Task: estimate the r²SCAN+rVV10 shifted to the HSE06 gap result for Ca3Te2S in No. 164.
Answer: ordinary index no at 589 nm (E ⊥ c) 2.51 and c-axis refractive index at 589 nm 2.52

Q: What does DFT (r2SCAN) give for Hf2ZrNiPd3As4 in No. 6?
A: The Hf 5d electron count per atom (filled states) is 3.0, the occupied Hf 5d band centre relative to EF is -3.25 eV, the Zr 4d electron count per atom (filled states) is 3.1, the occupied Zr 4d band centre relative to EF is -3.07 eV, the Ni 3d electron count per atom (filled states) is 8.9 and the occupied Ni 3d band centre relative to EF is -2.14 eV.